Q: What does DFT (PBEsol) give for neutral platinum on the calcium site (20-fold site) in monoclinic Ca3Pt7Al2 in No. 12 (36-site supercell)?
A: The mean density of states in a window of roughly ±0.4 eV centred on E_F is 0.423 states/eV per atom.

Q: What does HSE12s give for monoclinic Fe3Pt4Ni2(100) surface in No. 12 (7.8 Å thin film) (remark: doubtful: it includes the strain energy of another functional's geometry)?
A: The surface formation energy is 1.72 J/m^2.

Task: estimate the r2SCAN meta-GGA result for lutetium replacing scandium (14-fold site) in rhombohedral Sc3Rh4Zn in No. 166 (on 1 of 12 sublattice sites).
Answer: lattice constant a 4.471 Å, c 21.84 Å, average bond length at the dopant site (14 nearest neighbors) 2.947 Å and relative change in mean atomic volume 0.845 %

Task: estimate the r2SCAN+SOC result for hexagonal Hf6GaBi2(10-10) surface in No. 189 (13.1 Å thin film) (remark: doubtful: it includes the strain energy of another functional's geometry).
Answer: surface formation energy 1.42 J/m^2

Q: What does optB88-vdW give for orthorhombic CaPdCd in No. 62?
A: The mean density of states in a window of roughly ±0.4 eV centred on E_F is 0.414 states/eV per atom.

Task: estimate the HSE06 hybrid DFT result for a neutral Cl vacancy in CsCaSbCl6 in P312 (27-atom cell).
Answer: average outward breathing displacement of the defect's nearest neighbours 0.117 Å and largest host-atom relaxation distance 0.748 Å

Q: What does r2SCAN+D3(BJ) give for In2Ga4Te3Se3 in Cm?
A: The theoretical minimum direct energy gap is 1.208 eV.

Task: estimate the vdW-DF result for the (001) surface of LiInSi2O6 in C2/c (5.1 Å film).
Answer: E_vac − E_VBM 6.02 eV

Task: estimate the DFT (PBEsol) result for tellurium replacing chlorine (site 1 of 2) in tetragonal Cs2AgPbCl6 in No. 87 (on 1 of 18 sublattice sites).
Answer: mean density of states in a window of roughly ±0.4 eV centred on E_F 0.302 states/eV per atom

Task: estimate the PBEsol+DMFT result for monoclinic NiCr2S4(001) surface in No. 12 (5.1 Å thin film).
Answer: maximum dynamically screened moment of a d shell in the paramagnetic state 0.644 μ_B, largest instantaneous d-electron local moment 2.066 μ_B and m*/m_band 1.625

Task: estimate the r2SCAN meta-GGA result for the (010) surface of Rb2AgTaS4 in Fddd (10.1 Å film).
Answer: surface formation energy 0.25 J/m^2

Task: estimate the r2SCAN meta-GGA result for a neutral Ca vacancy (12-fold site) in Ca4Cu in Pm-3m (40-atom cell).
Answer: mean density of states in a window of roughly ±0.4 eV centred on E_F 0.948 states/eV per atom

Task: estimate the PBEsol+DMFT result for vanadium replacing hafnium in tetragonal HfO2 (25% V doping).
Answer: maximum dynamically screened moment of a d shell in the paramagnetic state 0.990 μ_B and largest instantaneous d-electron local moment 1.546 μ_B

Q: What does HSE06 hybrid DFT give for lithium replacing palladium (5-fold site) in orthorhombic Ca2Pd3AgSb4 in No. 21 (on 1 of 9 sublattice sites)?
A: The substitutional energy is 0.61 eV.

Task: estimate the r2SCAN meta-GGA result for a neutral Sn-on-Pd antisite (next to 1 In, 4 Mn and 3 Sn) in Mn2Pd4InSn in R-3m (32-atom cell, from the pure elements) (remark: doubtful: it includes the strain energy of another functional's geometry).
Answer: E_form 2.79 eV

Q: What does DFT (PBEsol) give for a neutral native copper interstitial in monoclinic Au7CuIn2Sb2 in No. 12 (vs. pure elements, 24 atoms/cell) (remark: doubtful: the cells may differ in a second way, such as a distortion that only some of them made, so their differences needn't come from the stated change)?
A: The E_form is 0.36 eV.